Simulation summary

compound, space group, case, theory, result
Be2Zn2TeSe3, Pm, -1% biaxial strain in the (100) plane, r2SCAN meta-GGA, lowest optical phonon at the zone centre (negative if imaginary) 55.48 cm⁻¹; mean electronic relative permittivity 6.374; long-wavelength refractive index (mean over directions) 2.525
Lu2Al2GaN5, R-3m, -3.6% uniaxial strain along [1-100], PBE0, calculated smallest direct gap 3.606 eV